First-principles data

gas-phase reaction Ge(NEt2)2 → Ge(NEt2) + NEt2 / ωB97M-V//PBE0-D3(BJ) (remark: not checked against measurements) / ΔH_diss(298 K) of the bond: 274.3 kJ mol⁻¹ / Gibbs free energy of reaction at 298 K and 1 bar: 215 kJ mol⁻¹ / Gibbs free energy of reaction at 500 K and 1 bar: 173 kJ mol⁻¹ / Gibbs free energy of reaction at 700 K and 1 bar: 132 kJ mol⁻¹
gas-phase reaction ZnCl(O2CH) → ZnCl + O2CH / r2SCAN-D4//PBE0-D3(BJ) (remark: not checked against measurements) / ΔH_diss(298 K) of the bond: 387.8 kJ mol⁻¹
gas-phase reaction Ge(NMe2)3 → Ge(NMe2)2 + NMe2 / ωB97M(2)//PBE0-D3(BJ) (remark: not checked against measurements) / ΔH_diss(298 K) of the bond: 103.8 kJ mol⁻¹
gas-phase reaction TiCl3(acac) → TiCl3 + acac, acac: acetylacetonato / PBE0-D3(BJ) (remark: not checked against measurements) / ΔH_diss(298 K) of the bond: 360.4 kJ mol⁻¹ / reaction entropy change at 298 K, 1 bar: 209 J/(mol K)
the gas-phase reaction GaCp3 → GaCp2 + Cp / PBE0-D3(BJ) (remark: not checked against measurements; a species has a lower, rearranged form) / ΔH_diss(298 K) of the bond: 244.8 kJ mol⁻¹ / reaction entropy change at 298 K, 1 bar: 217 J/(mol K)
gas-phase reaction As(CF3)3 → As(CF3)2 + CF3 / r2SCAN-D4//PBE0-D3(BJ) / ΔH_diss(298 K) of the bond: 238.7 kJ mol⁻¹
gas-phase reaction ZrCl3(NEtMe) → ZrCl2(NEtMe) + Cl / CCSD(T)//PBE0-D3(BJ) (remark: not checked against measurements) / ΔH_diss(298 K) of the bond: 483.2 kJ mol⁻¹
gas-phase reaction SbCl2(NHMe) → SbCl2 + NHMe / CCSD(T)//PBE0-D3(BJ) (remark: not checked against measurements) / ΔH_diss(298 K) of the bond: 261.3 kJ mol⁻¹